Calculated properties

When Sn2Ag2Ca3P4 in P-3m1, No. 164 is calculated with r²SCAN+rVV10, the shortest Ag–P distance is 2.42 Å, the shortest Sn–P distance is 2.77 Å and the shortest Ca–P distance is 2.97 Å. When AlZr2 in I4/mcm, No. 140 is calculated with r2SCAN, the optical absorption per unit volume of a small spherical particle in water between 400 and 700 nm is 18 μm²/μm³ and the optical absorption per unit volume of a small spherical particle in water between 700 and 1350 nm is 6.6 μm²/μm³. We ran r²SCAN+rVV10 on Sn-119 Moessbauer spectrometry of VSnS3 in Pnma, No. 62 and found that its Sn Mössbauer isomer shift with respect to CaSnO3 or SnO2 is 2.97 mm/s, its Mössbauer quadrupole splitting of tin is -0.68 mm/s, its EFG Vzz (Sn) is 7.26 ×10²¹ V/m² and its quadrupole asymmetry parameter for tin is 0.93. We ran r2SCAN on Sn8PdSr2 in P4/mmm, No. 123 and found that its optical absorption per unit volume of a small spherical particle in water between 400 and 700 nm is 12 μm²/μm³ and its optical absorption per unit volume of a small spherical particle in water between 700 and 1350 nm is 2.1 μm²/μm³.